Calculated properties

[r²SCAN+rVV10] TlIBr [I4/mmm]: ΔEf = -0.62 eV atom⁻¹
[r²SCAN+rVV10] C10H8N2O4S [P-1]: elastic shear modulus = 7.3 GPa, modulus of elasticity = 19.2 GPa, ν = 0.32, crystal density = 1.70 g cm⁻³, inverse volume compressibility = 15.7 GPa, universal anisotropy index A^U = 4.1
[r2SCAN] CeNi2Zn [P6_3/mmc]: computed bandgap = 0.00 eV
[r2SCAN] ZrNi4Sb [F-43m] (remark: metallic, and in good metals electrons carry most of the heat): Pugh's ductility index (B/G) = 2.99, longitudinal elastic wave velocity (vl) = 5.31 km s⁻¹, shear-wave speed cs = 2.55 km s⁻¹, mean sound velocity vm = 2.87 km s⁻¹, TD = 358 K, minimum lattice thermal conductivity = 1.0 W/(m·K)
[r2SCAN] YAg2AsSe4 [P2/m]: dNN(As–Se) = 2.75 angstrom, dNN(Ag–Se) = 2.83 angstrom, dNN(Y–Se) = 2.84 angstrom
[r²SCAN+rVV10] Rb7TeCl5 [Cmcm]: computed minimum direct band gap = 1.84 eV, computed electronic band gap Eg with SOC included = 1.77 eV
[r2SCAN] CoNi2Rh [Ama2]: μ_Co = 2.13 μB, μ_Rh = 0.94 μB
[r2SCAN] La2Nb3O8S2 [Pnnm]: hole mass parallel to the c-axis = 3.9 m_0
[r²SCAN+U] AgMnO3 [P-1]: net magnetization = 0.40 Bohr magnetons per atom
[r²SCAN+U] MnHfTiO6 [P4_2nm]: in-plane (ab) hole effective mass = 1.9 m_0, hole mass parallel to the c-axis = 2.2 m_0
[r²SCAN+rVV10 shifted to the HSE06 gap] La3Ag3Bi4 [I-43d]: coefficient of direct absorption for 589 nm light = 56 per μm, η_max of an ideal 0.5 μm thick solar cell (direct transitions only) = 21.1 %
[r²SCAN+rVV10] thulium(III) nitrate [P2_1/c]: effective mass of electrons = 4.20 m_0
[r²SCAN+SOC] Cu2MnSnSe3S [Cm]: magnetocrystalline anisotropy constant = 0.10 MJ/m³, magnetic anisotropy energy (MAE) = 0.12 meV per magnetic atom
[r2SCAN] ScWN3 [P2_1/m]: ⟨q_Bader⟩(Sc) = 2.00 e, ⟨q_Bader⟩(W) = 2.56 e, ⟨q_Bader⟩(N) = -1.52 e
[r²SCAN+rVV10] Rb2TmYTe4 [P2/m]: ΔEf = -1.64 eV atom⁻¹
[r2SCAN] BaMgAsH [P3m1]: E_hull = 0.0 meV atom⁻¹, energy of cohesion = 3.23 eV atom⁻¹, crystal density = 4.38 g cm⁻³